Calculated properties

| crystal | symmetry | case | method | result |
|---|---|---|---|---|
| C$_{5}$WZr$_{4}$ | R-3m | - | PBEsol | density of states N(E) averaged over approximately E$_{F}$ ± 0.4 eV 0.246 states/eV per atom |
| MgCu2ZrC2 | P4/mmm | neutral Cu vacancy, 24-atom cell | revTPSS | density of states N(E) averaged over approximately E$_{F}$ ± 0.4 eV 0.475 states/eV per atom |
| MoTi | Cmmm | (010) surface plane, 11.7 Å film | PBE | density of states N(E) averaged over approximately E$_{F}$ ± 0.2 eV 1.234 states/eV per atom |
| ZrTaSnSe4S2 | - | sheet | PBE | formation enthalpy -0.9 eV per atom |
| tetragonal SiS2 | I-42d | (110) surface, 8.0 Å film | PBE | γ$_{surf}$ 0.6 J/m² |
| rutile stannic oxide | P4$_{2}$/mnm | (110) surface plane, 10.1 Å film | PBEsol | average nearest-neighbor distance 2.029 angstrom; slab thickness between the outermost nuclei 9.403 angstrom; shortest nearest-neighbor distance 1.995 angstrom |
| AlCuSe$_{4}$Zn$_{2}$ | I-42m | - | PBE | a 5.698 angstrom; unit-cell parameter c 11.31 angstrom |
| CoSiV | Pnma | (100) surface plane, 11.8 Å film | PBEsol | γ$_{surf}$ 3.5 J/m² |